Simulation summary

[rev-vdW-DF2//r2SCAN+rVV10] amorphous SiO₂ surface bearing 4.1 OH groups per nm², tricarbonyl(trimethylenemethane)ruthenium adsorbed on a full inhibitor layer of butyltrihydroxysilane (bound by Si(nBu)(OH)3 + H* → SiC4H11O2* + H2O; 2.8 per nm²), A = 1.45 nm² per cell (remark: not checked against measurements; one patch of a glass that a learned potential made; the slab has a lower form): molecular adsorption energy (negative if bound) = -0.59 eV